PET-OMAD-S (machine-learned potential) predicts that neutral antisite germanium on the silicon sublattice (site 3 of 5) in triclinic Sn2Si5C2Ge5 [#1] (28-atom cell, from the pure elements) has a formation energy of 0.29 eV. DFT-LDA predicts that a neutral O interstitial in Mg2YAg [Cmcm] (32-atom cell, from the pure elements) (remark: doubtful: it includes the strain energy of another functional's geometry) has a formation energy of -5.29 eV.